According to DFT-r2SCAN, a Zn atom (bonded to 4 O; 3.45 Å from the defect) at interstitial H (charge -1; as H on metal; nearest metals In at 1.9 Å, In at 2.0 Å, Zn at 2.2 Å, Ga at 3.2 Å and Zn at 3.3 Å) in low-density non-crystalline InGaZnO4 (mass density 5.53 g/cm³) (remark: such values missed their lab check; a learned potential made the glass; usually not the lowest form at this charge; the sign means little, as η is near 1) has a ⁶⁷Zn NMR quadrupolar coupling parameter C_Q of 20.1 MHz and an asymmetry parameter of the nuclear quadrupole interaction of 0.98.